Relaxed structures from a DFT study of the aqueous cleavage of the Si-Si bond of Si(SiH3)F2-SiH3 (a cluster model of silicon) by two HF; 3 further explicit waters, its parts already together

They can include metastable forms and fragments. Learned potentials proposed many of the starting structures.

The products' complex (4 F, 14 H, 3 O and 3 Si atoms, singlet), relaxed in B3LYP-D4 in a continuum of water:
24
pbc="F F F"
F 0.922 0.552 0.894
Si 0.961 -1.082 1.058
F 2.253 -1.74 0.319
Si -0.853 -2.353 1.81
Si -2.332 1.521 1.487
F 1.733 -0.996 2.538
F 1.775 1.835 -3.129
O 0.609 2.507 -1.109
O 0.17 -1.17 -0.749
O 1.667 -0.881 -2.828
H -0.542 -3.778 1.515
H -2.101 -1.983 1.1
H -1.046 -2.196 3.273
H -1.7 2.862 1.508
H -3.788 1.652 1.738
H -1.726 0.671 2.541
H 1.279 2.123 -2.293
H -2.114 0.889 0.162
H -0.345 2.599 -1.269
H 0.693 1.81 -0.43
H 0.778 -1.041 -1.563
H -0.639 -0.654 -0.911
H 2.558 -1.228 -2.663
H 1.788 0.079 -2.998

The reactants' complex (4 F, 14 H, 3 O and 3 Si atoms, singlet), relaxed in B3LYP-D4 in a continuum of water:
24
pbc="F F F"
F 1.923 3.496 -0.751
Si 0.82 2.286 -0.649
F 0.41 2.099 -2.217
Si 1.998 0.385 0.096
Si -1.001 3.148 0.57
F -1.078 0.344 -0.469
F -0.12 -3.465 -1.123
O -1.355 -1.052 1.853
O 0.187 -3.114 1.215
O -0.955 -1.222 -2.238
H 3.452 0.692 0.146
H 1.535 0.029 1.459
H 1.774 -0.757 -0.824
H -2.224 3.155 -0.271
H -1.222 2.315 1.778
H -0.701 4.54 0.998
H -0.623 -2.081 -1.865
H 0.031 -3.306 -0.093
H -1.001 -0.521 2.583
H -1.291 -0.473 1.063
H 1.11 -2.878 1.403
H -0.363 -2.324 1.501
H -1.017 -0.36 -1.281
H -0.29 -0.935 -2.886
